First-principles data

LAK on r2SCAN geometries gives an In atom (neighbours O at 2.05, 2.07, 2.11, 2.15 and 2.17 Å; nearest metal Zn at 3.05 Å; 3.72 Å from the defect) at interstitial H (charge 0; as H on metal; nearest metals Zn at 1.8 Å, In at 2.7 Å, In at 3.0 Å, Zn at 3.4 Å and Zn at 3.5 Å) in amorphous InGaZnO4 of low density (5.24 g/cm³) (remark: a learned potential made the glass; this form is never the stable one in HSE06) an atomic s spin population ρ_s in the PAW sphere of -0.002 electrons, an α minus β p-electron population in the atom's PAW sphere of -0.001 electrons and a d contribution to the atomic spin moment inside the PAW sphere of 0.001 electrons.